First-principles data

| formula | space group | system | theory | remark | result |
|---|---|---|---|---|---|
| N dangling bond (backed by two Si) with S in place of the N near the interface of SiO2 on Si3N4 | - | distance from interface 1 into the amorphous Si3N4: 4.4 Å | TASK | one site in one model; shallow levels aren't counted | stable charge across the gap of amorphous Si3N4 0.00 e |
| reaction Ru(cymene)(chd)* → Ru(cymene)* + chd* on Ru(10-15) precovered with 5.9 O per nm² | - | 1.69 nm² cell, chd: 1,3-cyclohexadiene, cymene: p-cymene | harmonic transition-state theory on r²SCAN+rVV10//rev-vdW-DF2 | the same calculation in rev-vdW-DF2 missed its lab check on clean surfaces' barriers; the barrier may be far too high, as the path may not begin at the reactant's lowest pose; the layer rearranges into a higher form than its reference, and a lower one may exist; the search may have missed a lower arrangement of the layer; may be too fast, as any rise to the separated fragments isn't counted | log10 of the reaction probability per collision from the gas (300 °C, if the layer doesn't block it) 0.0 |
| Si(110), with one F on each top Si atom | - | etch step (*Si)(*SiF)SiF2 + F2(g) → (*Si)SiF3 + *SiF2 (F2 breaking the Si-Si chain bond; once the site has reacted with 1 F2), 1.25 nm² cell | r²SCAN+rVV10 | - | Si-F distance at the transition state (a bond that the reaction forms, shorter of two) 2.85 Å; Si-F distance at the transition state (a bond that the reaction forms, longer of two) 3.54 Å; F-F distance at the transition state (a bond that the reaction breaks) 1.45 Å; Si-Si distance at the transition state (a bond that the reaction breaks) 2.38 Å |
| clean β-Si3N4(0001) slab | - | O atom (bonded to N, and to Si of the surface) of intact adsorbed N2O, adsorbed at an areal density of 0.67/nm² | r²SCAN ΔSCF on r²SCAN+rVV10 geometries | its lab check passed, but had no case like this; the surface is metastable, as it has a lower form; less sure, as electrons probably drifted into a level that the hole pulls down | core-level O 1s binding energy (from the vacuum level of the adsorbate-free surface, calibrated to one measured line) 538.71 eV |
| 4H-SiC | - | defect pair of vanadium replacing silicon and a carbon vacancy defect, 4H polytype, charge 0, spin 1/2, on the hexagonal site of C and the hexagonal site of Si, about Cs symmetry, nucleus: C with 3 Si at 1.86 to 1.89 Å and 1 V at 2.05 Å, 2.05 Å from the atom with the most spin | PBEsol on HSE06 geometries | - | isotropic ¹³C hyperfine coupling a -11.4 MHz; axial ¹³C hyperfine coupling b (A∥ = a + 2b) -0.67 MHz; net spin on the atom (in its Voronoi cell) -0.009 electrons |
| rocksalt CaO with 2 Ca replaced by Ba in a supercell of 16 formula units | - | one quasi-random cell, stress-free, space group Fmmm | r²SCAN+rVV10 | not checked against measurements | mean bond length of Ba 2.589 Å; shortest bond of Ba 2.566 Å; effective coordination number of Ba 6; largest displacement of Ba from its ideal site 0.00 Å; mean bond length of Ca 2.416 Å; shortest bond of Ca 2.290 Å |
| single Al adatom on unpassivated W-terminated WC(0001) | - | - | RPBE | the same calculation in r2SCAN+rVV10 missed its lab check on barriers | hopping diffusion barrier in the easiest direction 0.130 eV |
| amorphous In-Ga-Zn oxide (In:Ga:Zn = 4:1:1) | - | In atom (bonded to 5 O; 3.20 Å from the defect) at an O vacancy holding one H (charge +1; as H on metal; the missing O was bonded to 3 In; nearest metals In at 2.1 Å, In at 2.2 Å, In at 2.2 Å, In at 3.0 Å and In at 3.5 Å) | LAK on r²SCAN geometries | such values missed their lab check, which had only other elements; a learned potential made the glass | quadrupole coupling C_Q of ¹¹⁵In 235 MHz |
| rhombohedral perovskite LaAlO3 | - | vanadium replacing aluminum, total spin moment of 0 μB in the +2 charge state and 1 μB in the +1 charge state | DFT-r2SCAN | - | mass-weighted displacement ΔQ between the charge states (+2/+1) 1.67 amu^½ Å; largest displacement of an atom between the charge states (+2/+1) 0.08 Å |
| monoclinic ZrO2 | P2_1/c | N_{O}-N_{O} pair, charge state +3, total spin 1/2, O sites with CN = 3 (avg. O–Zr 2.09 Å) and CN = 3 (avg. 2.09 Å), point group ≈ C1 | PBEsol on HSE06 geometries | - | net spin on all the N atoms 0.71 electrons; net spin on all the O atoms 0.14 electrons; net spin on all the Zr atoms 0.14 electrons |
| HfZrO4 | Pc | N_{O}-W_{Hf} pair, polar orthorhombic phase, Hf and Zr in alternate (001) planes, charge +3, at a 3-fold site of O, C1 symmetry, local vibrational mode: the 2nd highest of 2 | PBEsol at r²SCAN's lattice | its lab check passed, but had no case like this; the structure may be metastable in r2SCAN; may lie within the host's longitudinal optical band | harmonic wavenumber 834 cm-1 |
| Ti2CN | I4_1/amd | vacancy-mediated migration of potassium, ordered-alloy cell, substitutional defect at Ti as a complex with a Ti monovacancy | RPBE on r²SCAN geometries | the same calculation in r2SCAN missed its lab check | activation energy of diffusion at a fixed vacancy concentration 3.74 eV |
| AlCpI2 adsorbed on Al-terminated Ni2Al3(10-11) | - | - | rev-vdW-DF2 | this method missed its lab check on binding energies; an adsorbate's ring lies on the surface, and has nearly left its metal; some starts fell apart, so it may be short-lived | harmonic free energy of adsorption at 10 Pa (200 °C) -1.36 eV; harmonic free energy of adsorption at 10 Pa (300 °C) -1.05 eV; harmonic free energy of adsorption at 10 Pa (400 °C) -0.74 eV |
| monoclinic Ga2O3 | - | Mg_{Ga}-Sn_{Ga} pair, charge +1, spin 1/2, on the Ga site with 6 O at a mean 2.00 Å and the Ga site with 6 O at a mean 2.00 Å, about C1 symmetry, nucleus: O with 2 Ga at 1.81 to 1.82 Å and 1 Mg at 1.98 Å, 2.89 Å from the atom with the most spin | DFT-HSE06 | - | isotropic ¹⁷O hyperfine coupling a -4.99 MHz; axial ¹⁷O hyperfine coupling b (A∥ = a + 2b) -5.07 MHz; quadrupole coupling eQVzz/h of ¹⁷O 5.63 MHz; field-gradient asymmetry η 0.54; net spin on the atom (in its Voronoi cell) 0.027 electrons; net s spin on the atom (in its PAW sphere) 0.001 electrons |
| wurtzite GaN | - | K_{Ga}, charge +1, spin 3/2, about Cs symmetry, nucleus: Ga with 4 N at 1.92 to 1.94 Å, 1.94 Å from the atom with the most spin, mean of 4 alike | DD-PBE0 on HSE06 geometries | a state with opposed spins is lower; the ground state is unsure | quadrupole coupling eQVzz/h of ⁶⁹Ga 15.6 MHz; net spin on the atom (in its Voronoi cell) -0.007 electrons |
| ZnTe | F-43m | Ni_{Zn}, total spin moment of 2 μB in the 0 charge state and 1 μB in the -1 charge state | DD-r²SCAN | such values missed their lab check | vertical emission energy if radiative (electron capture at charge 0) 1.07 eV; vertical photoionization energy (electron release from charge -1) 1.40 eV; vertical emission energy if radiative (hole capture at charge -1) 1.09 eV; vertical photoionization energy (hole release from charge 0) 1.42 eV |